Calculated properties

| Crystal | Case | Theory | Result |
|---|---|---|---|
| activated complex through which ReF6 and SiCl4 exchange ligands in the gas phase to form ReClF5 and SiCl3F | on the S = 1/2 spin surface | ωB97X-D3(BJ) | Re-F distance (breaking bond) 2.14 Å; Re-F Mayer bond order (breaking bond) 0.38; Si-Cl distance (breaking bond) 2.32 Å; Si-Cl Mayer bond order (breaking bond) 0.65; Re-Cl distance (forming bond) 2.44 Å; Re-Cl Mayer bond order (forming bond) 0.70 |
| activated complex through which ReF6 and Al(CH3)2Cl exchange ligands in the gas phase to form ReClF5 and Al(CH3)2F | doublet path, step 2 of 2 | ωB97X-D3(BJ) | Re-F distance (bond that the reaction breaks) 2.64 Å; Re-F Mayer bond order (bond that the reaction breaks) 0.15; Al-Cl distance (bond that the reaction breaks) 2.54 Å; Al-Cl Mayer bond order (bond that the reaction breaks) 0.31; Re-Cl distance (bond that the reaction forms) 2.31 Å; Re-Cl Mayer bond order (bond that the reaction forms) 0.91 |